Computed values

rutile GeO2 (P42/mnm) with Mo on 6.25% of the Ge sites (2.2×10²¹ cm⁻³), periodic array of neutral dopants, at the undoped r2SCAN lattice, no spin-orbit coupling by DFT-r2SCAN (remark: not checked against measurements) => calculated mean energy of the lowest majority-spin Mo d level in the gap above the valence band edge 1.04 eV, calculated bottom of the lowest majority-spin Mo d level in the gap (above the valence band edge) 0.94 eV, calculated top of the lowest majority-spin Mo d level in the gap above the valence band edge 1.12 eV, filling of the lowest spin-majority Mo d state in the bandgap 100 %, share on Mo of the lowest majority-spin Mo d level in the gap 79 %